Calculated properties

r2SCAN+rVV10 gives ordered Rb1.5Na0.5Se [Ibam] a mean atomic volume of 36 Å³ per atom. r2SCAN predicts that MoRu3 [Pmmn] has a mean atomic volume of 14 Å³ per atom.